Simulation summary

At the r2SCAN+rVV10 level, C9H14Br2N4 (P2_1/m) shows an E(VB) − E(VB−1) of 0.00 eV.

According to r2SCAN+rVV10, AuI3Tl (C2/m) has a ΔE_f of -0.33 eV/atom.

According to r²SCAN, AuCIrY2 (P4/mmm) has a DOS at E_F of 0.30 per eV per atom.

At the r2SCAN+rVV10 level, Sr2SiTe2Se2 (P21/m) shows a volume per atom of 30.2 Å³ per atom.

At the r2SCAN+rVV10 level, Cd(H2PO3)2·H2O (P-1) shows an average electron effective mass of 1.50 m_e.

At the r²SCAN level, NiPd4Pt (C2/m) shows an EFG V_zz (Ni) of 2.67 ×10²¹ V/m², a η of the EFG at Ni of 0.81, a magnitude of the Ni quadrupole coupling constant of 10.5 MHz and a highest NQR transition frequency for Ni of 5.77 MHz.

According to r²SCAN, Ga8Ir2Mn (C2/m) has a B_0 of 91 GPa.

At the r2SCAN+rVV10 level, Ag2MgSnTe4 (I-4) shows a mean Bader effective charge Q_B of Ag of 0.15 e, a mean Bader effective charge Q_B of Mg of 1.59 e, a mean Bader effective charge Q_B of Sn of 0.83 e and a mean Bader effective charge Q_B of Te of -0.68 e.

According to r²SCAN, Au2Ga9In3 (Immm) has a volume per atom of 19.9 Å³ per atom.

At the r²SCAN level, Fe2RbS3 (Cmcm) shows an average electron effective mass of 19.00 m_e.

At the r2SCAN+rVV10 level, BiHgI (C2/m) shows a mean Bader effective charge Q_B of Bi of 0.28 e, a mean Bader effective charge Q_B of Hg of 0.12 e and a mean Bader effective charge Q_B of I of -0.40 e.

At the r2SCAN+rVV10 shifted to the HSE06 gap level, Mg3SnTe4 (P2/c) shows a n (E ∥ c, λ = 589 nm) of 4.42, a refractive index for 589 nm light polarised parallel to the b-axis of 5.03 and a refractive index along a* (λ = 589 nm) of 5.25.

At the r2SCAN+rVV10 level, CeNa3Se8Y3 (R-3m) shows an EFG V_zz (Y) of 1.09 ×10²¹ V/m² and a η of the EFG at Y of 0.57.

According to r2SCAN+rVV10, CaP6Pa2Sr3 (C2/m) has a ΔE_f of -1.46 eV/atom.

At the r2SCAN+U level, AgF6Li2Ni (P1) shows an effective hole mass at 14 degrees from the direction perpendicular to the a–c plane of 1.3 m_e, a valence-band hole effective mass at an angle of 15° to c of 5.4 m_e and an effective mass of holes at 7° to the a-axis of 8.4 m_e.

According to r²SCAN, Be2CsF8Tl (C2/m) has an E(VB) − E(VB−1) of 0.00 eV.

At the r²SCAN level, InNiPdZn (F-43m) shows a volume per atom of 14.7 Å³ per atom.

According to r²SCAN, CoGaSc2 (P4/mmm) has a volume dependence of the magnetic moment, ∂ln m/∂ln V of 1.09 and a B of 92.2 GPa.

According to r²SCAN, Ta2NbRh (Ama2) has an ε′(633 nm) of -4.0 and an Im(ε) at 633 nm of 38.

At the r²SCAN level, Al5Co4Cu (P4/mmm) shows a NN Co–Al separation of 2.44 angstrom and a NN Cu–Al separation of 2.56 angstrom.

At the r²SCAN level, Mg3Pd2Zn3 (Cmcm) shows an absorption cross section per unit volume of a small sphere in water from 400 to 700 nm of 20 μm²/μm³ and an absorption cross section per unit volume of a small sphere in water from 700 to 1350 nm of 2.2 μm²/μm³.

According to r²SCAN, BaGaAl (P-6m2) has a NN Ga–Al separation of 2.59 angstrom and a NN Ba–Ga separation of 3.65 angstrom.

According to r²SCAN, CoGaTb (Pnma) has a total mag. moment w/o 4f contribution of 0.00 μB per formula unit.

At the HSE06 level, FNSi2Sr6 (Fm-3m) shows a computed minimum direct band gap of 0.38 eV, a computed band gap in the presence of spin-orbit coupling of 0.37 eV and a computed smallest direct gap including spin–orbit coupling (SOC) of 0.37 eV.